hexagonal As1 Na1 Sr1 [P6̄2m] was studied in r2SCAN+rVV10, where its calculated minimum vertical gap between the valence and conduction bands equals 1.47 eV.

orthorhombic Cs2 Cu2 Hf1 Te4 [C222] was studied in r2SCAN+rVV10, where its magnetization M equals 0.00 μB/atom.

Within r2SCAN+rVV10, Rb6AlSb3 [P21/m] is found to have a shear modulus of elasticity of 8 GPa and a modulus of elasticity of 21 GPa.

Within r2SCAN+U, LiNi4O4F [I4/mmm] is found to have a V/N of 9.0 Å3/atom.

S-MgCuAl₂ was studied in PBE, where its magnetization M equals 0.00 μB/atom.

Within r2SCAN+U, SrCo2TeO6 [P-31c] is found to have a formation enthalpy of -1.77 eV/atom.

Within r²SCAN, Ca(O2)2 [P42/mnm] is found to have a density ρ of 2.30 g/cm³, an energy relative to competing phases of 141 meV atom⁻¹ and an E_coh per atom of 3.85 eV/atom.

Within PBE, orthorhombic Cs1 F5 Zn2 [Fdd2] is found to have a formation enthalpy of -2.40 eV/atom.